Simulation summary

We ran rev-vdW-DF2 on CH2CHCHCHO/Rh(111) and found that its d(C_ads–Rh_surf), shortest is 2.15 angstrom, its d(O_ads–Rh_surf), shortest is 2.06 angstrom, its length of the longest C-C bond within the adsorbed species is 1.46 angstrom and its r(C–O) within the adsorbate is 1.31 angstrom.